- O vacancy with added Cl near the SiO₂–Si₃N₄ interface, 0.2 Å from interface 1 on the amorphous Si₃N₄ side: HISS (remark: one site in one model; the defect moves or rebonds away from this site; not checked against measurements) energy released on binding a free Cl atom, with the defect in charge state +1 both before and after 4.74 eV, energy required to remove the Cl atom to a free atom, with the Fermi level at the VBM of amorphous Si₃N₄ 3.93 eV, binding energy of Cl relative to a free Cl atom (positive if bound), Fermi level at midgap of amorphous Si₃N₄ 1.85 eV
- near-interface Si2O≡Si• center with added Cl in Al₂O₃/Si(001), depth 0.6 Å in the Si, upper (001) face against Al₂O₃, interface 1: HISS (remark: one site in one model; the site was built around H, so may be tight; a lower structure may be missing; not checked against measurements) energy released on binding a free Cl atom, with the defect in charge state 0 both before and after 3.53 eV, binding energy Eb with respect to a free Cl atom (EF at the Si VBM, Eb > 0 if bound) 2.86 eV, Cl binding energy with respect to the isolated atom, Fermi energy at the centre of the Si band gap (positive if binding is favourable) 3.53 eV, E_bind (isolated Cl atom reference, EF = E_CBM(Si), > 0 if bound) 3.40 eV
- SiO₂/Si₀.₇₅Ge₀.₂₅(001) interface with the Si₀.₇₅Ge₀.₂₅ strained to Si, Si dangling bond (backed by two Si and one Ge, a centre of the Pb family) with added Cl near the interface, distance from interface 1 into the Si₀.₇₅Ge₀.₂₅: 0.9 Å: DFT-r2SCAN (remark: one site in one model; the site was built around H, so may be tight; a lower structure may be missing; not checked against measurements) energy released on binding a free Cl atom, with the defect in charge state 0 both before and after 3.97 eV, energy released on binding a free Cl atom when EF lies at the top of the Si₀.₇₅Ge₀.₂₅ valence band 3.97 eV, binding energy relative to an isolated Cl atom with the Fermi level at midgap of Si₀.₇₅Ge₀.₂₅ (positive = bound) 3.97 eV, E_bind(Cl) (isolated-atom reference, exothermic positive, EF = E_CBM of Si₀.₇₅Ge₀.₂₅) 3.73 eV
- O vacancy with added Cl near the interface of amorphous HfO₂ on monolayer WS₂, 1.1 Å from interface 1 on the amorphous HfO₂ side: r²SCAN+rVV10 (remark: one site in one model; not checked against measurements) energy released on binding a free Cl atom, with the defect in charge state +1 both before and after 4.98 eV
- an O vacancy with added Cl near the interface of amorphous La2O3 on amorphous SiO2, 1.8 Å into the amorphous La2O3 from interface 1: DFT-HSE06 (remark: one site in one model; a nearby site is lower; a lower state of another sort isn't counted; includes a wider rearrangement of the stack; not checked against measurements) energy released on binding a free Cl atom, with the defect in charge state +1 both before and after 5.53 eV
- near-interface V_O–Cl defect in the o-Hf₀.₅Zr₀.₅O₂(100)/a-Al₂O₃ stack, 0.0 Å from interface 1 on the amorphous Al₂O₃ side: HISS (remark: one site in one model; a lower structure may be missing; not checked against measurements) energy released on binding a free Cl atom, with the defect in charge state +2 both before and after 0.07 eV, binding energy (positive if bound) relative to a free Cl atom (Fermi level at the VBM of orthorhombic Hf0.5Zr0.5O2) 1.12 eV, binding energy (positive if bound) relative to a free Cl atom (Fermi level at mid-gap of orthorhombic Hf0.5Zr0.5O2) 1.30 eV
- near-interface V_O–Cl defect in the o-HfO₂(100)/a-SiO₂ stack, d = 0.3 Å from interface 1, in the o-HfO₂ region: DFT-r2SCAN (remark: one site in one model; includes a wider rearrangement of the stack; not checked against measurements) energy released on binding a free Cl atom, with the defect in charge state +2 both before and after 0.42 eV, energy released on binding a free Cl atom, with the defect in charge state +1 both before and after 4.03 eV, energy released on binding a free Cl atom, with the defect in charge state 0 both before and after 1.97 eV, energy released on binding a free Cl atom, with the defect in charge state -1 both before and after 3.33 eV, binding energy (positive if bound) relative to a free Cl atom (Fermi level at mid-gap of orthorhombic HfO2) 2.75 eV, binding energy (positive if bound) relative to a free Cl atom (Fermi level at the CBM of orthorhombic HfO2) 2.78 eV
- Si dangling bond (Si_3≡Si•) with added Cl near the Si₂N₂O/Si(001) interface, located in Si, interface 2 at a distance of 1.0 Å: DFT-r2SCAN (remark: one site in one model; the site was built around H, so may be tight; a lower structure may be missing; not checked against measurements) energy released on binding a free Cl atom, with the defect in charge state 0 both before and after 2.69 eV, binding energy Eb with respect to a free Cl atom (EF at the Si VBM, Eb > 0 if bound) 2.69 eV, Cl binding energy with respect to the isolated atom, Fermi energy at the centre of the Si band gap (positive if binding is favourable) 2.69 eV, E_bind (isolated Cl atom reference, EF = E_CBM(Si), > 0 if bound) 2.60 eV
- N vacancy plus Cl close to the interface between SiO₂ and the (1-100) face of GaN, distance from interface 1 into the GaN: 0.5 Å: HISS (remark: one site in one model; includes a wider rearrangement of the stack; not checked against measurements) energy released on binding a free Cl atom, with the defect in charge state +2 both before and after 3.52 eV